## bond-breaking step IrF6* → IrF5* + F* on silicon-precovered iridium (111), 7.8 Si nm⁻², 1.03 nm² cell
harmonic transition-state theory on RPBE//rev-vdW-DF2 results
remark: the surface itself rearranges; an adsorbed state may be short-lived; it may split as it lands; may be too fast, as any rise to the separated fragments isn't counted; further bonds break past the saddle
log10 of the forward rate coefficient in s⁻¹ at 200 °C: 12.6
log10 of the forward rate coefficient in s⁻¹ at 300 °C: 12.6
log10 of the forward rate coefficient in s⁻¹ at 400 °C: 12.6